{"formula": "W substituting for Al at the coincidence interface of RuAl(110) with Si-terminated 3C-SiC(111)", "case": "most stable site, one solute atom per 1.64 nm², matched at 13:20 surface cells, rotated by 16.1°, SiC strained by 0.8% and -1.3%", "xc": "r²SCAN", "remark": "an idealized interface, with no sites tried inside the SiC; the host has moments that may be an artifact", "shortest W-Ru distance from the solute [Å]": 2.57, "shortest W-Al distance from the solute [Å]": 2.88, "Bader charge of the W solute [e]": 0.91, "Voronoi volume of the W solute [Å³]": 13.5}